## hydroxylated anatase TiO2(001) at a terminal OH coverage of 4.7 nm⁻², surface Ti atom (bonded to 5 O, and to F of the adsorbate; 1.6 Å below the adsorbate-free surface's top heavy atom) beside intact adsorbed XeF2, surface concentration Γ = 0.78 nm⁻²
r²SCAN ΔSCF on r²SCAN+rVV10 geometries results
remark: its lab check passed, but had no case like this; the real surface's full reconstruction is left out; at best metastable, as a reacted form is lower; less sure for a transition metal in a compound
Ti 2p3/2 BE shift from the substrate signal: -0.08 eV
initial-state contribution to the Ti 2p3/2 core-level shift relative to the substrate peak: -0.30 eV
Ti 2p3/2 core-level shift from the substrate line (final-state part only): 0.22 eV